Simulation summary

| formula | space group | case | functional | remark | result |
|---|---|---|---|---|---|
| ZrIrGa<sub>5</sub> | P4/mmm | -1% biaxial strain in the (001) plane | v2-sregTM | - | density of states within about 0.2 eV of the Fermi level 0.359 states/eV per atom |
| gallium monosulfide (GaS) | Fm-3m | - | DFT-LDA | - | density of states within about 0.2 eV of the Fermi level 0.403 states/eV per atom; mean Fermi velocity 9.082 10⁵ m/s |
| Ba<sub>2</sub>AuCuAs<sub>2</sub> | P-6m2 | - | r²SCAN+D3(BJ) | - | density of states within about 0.2 eV of the Fermi level 0.082 states/eV per atom |
| CoVO4 | Cmmm | - | BLYP | doubtful | density of states within about 0.2 eV of the Fermi level 0.497 states/eV per atom |
| Hf<sub>3</sub>Ga<sub>3</sub>Al<sub>2</sub> | Pmmm | - | HSEsol | - | density of states within about 0.2 eV of the Fermi level 0.349 states/eV per atom; shear modulus (Hill average) 81.69 GPa; Young's modulus (Hill average) 199.1 GPa; Poisson's ratio (Hill average) 0.218; longitudinal speed of sound in a polycrystal 4.877 km/s; transverse speed of sound in a polycrystal 2.927 km/s |
| mercury monoxide (HgO) | Pm-3m | on the lattice of CdO | HSE | - | density of states within about 0.2 eV of the Fermi level 0.256 states/eV per atom; mean Fermi velocity 2.206 10⁵ m/s |
| Pt2Mo-type VNi<sub>2</sub> | - | - | vdW-DF3-opt1 | - | density of states within about 0.2 eV of the Fermi level 0.860 states/eV per atom; mean Fermi velocity 3.513 10⁵ m/s |
| TiAuAl | P63/mmc | +1.5% biaxial strain in the (10-10) plane | DFT-LDA | - | density of states within about 0.2 eV of the Fermi level 0.984 states/eV per atom |